DFT results

Ga6BSi2 (#189)
functional: PET-OMat-S (machine-learned potential)
lowest zone-center optical phonon frequency (negative if imaginary): -43.87 1/cm

AgCo3 (#187)
functional: PET-OMat-S (machine-learned potential)
lowest zone-center optical phonon frequency (negative if imaginary): 60.24 1/cm

CuPt-ordered GaInP2 (#160), +1% strain applied along the [0001] axis
functional: DFT-PBEsol
lowest zone-center optical phonon frequency (negative if imaginary): 63.63 1/cm

Al2BN3, sheet, +1% biaxial strain in its plane
functional: DFT-PBE
lowest zone-center optical phonon frequency (negative if imaginary): 203.4 1/cm

La2O2Se (P-3m1)
functional: PET-OMat-S (machine-learned potential)
lowest zone-center optical phonon frequency (negative if imaginary): 97.50 1/cm

wurtzite indium nitride (#186)
functional: r2SCAN+D3(BJ)
lowest zone-center optical phonon frequency (negative if imaginary): 86.38 1/cm

Mo2TaTi (#225)
functional: MACE-MPA-0 (machine-learned potential)
lowest zone-center optical phonon frequency (negative if imaginary): 154.4 1/cm

SnSi3Ge4 (Amm2)
functional: DFT-PBE
lowest zone-center optical phonon frequency (negative if imaginary): 40.64 1/cm

GaInSb2 (#156), biaxial ε_∥ = -2%, (0001) plane
functional: DFT-PBE
lowest zone-center optical phonon frequency (negative if imaginary): 30.67 1/cm

WMo7 (P2/m)
functional: MACE-MPA-0 (machine-learned potential)
lowest zone-center optical phonon frequency (negative if imaginary): 103.4 1/cm

MoWS4, 2D sheet, in-plane strain: -1%, biaxial
functional: MACE-MPA-0+D3(BJ) (machine-learned potential)
lowest zone-center optical phonon frequency (negative if imaginary): 136.3 1/cm

MoNi2Sn (Fm-3m)
functional: MACE-MPA-0 (machine-learned potential)
lowest zone-center optical phonon frequency (negative if imaginary): 114.2 1/cm

AlInAsSb (#156), -0.5% strain applied along the [11-20] axis
functional: DFT-PBEsol
lowest zone-center optical phonon frequency (negative if imaginary): 32.02 1/cm

NiCuIrRu (#99)
functional: SevenNet-l3i5 (machine-learned potential)
lowest zone-center optical phonon frequency (negative if imaginary): 103.0 1/cm

MoHfN2 (#123)
functional: SevenNet-0 (machine-learned potential)
lowest zone-center optical phonon frequency (negative if imaginary): -242.7 1/cm

AuLaSi (#109)
functional: SevenNet-0 (machine-learned potential)
lowest zone-center optical phonon frequency (negative if imaginary): 48.82 1/cm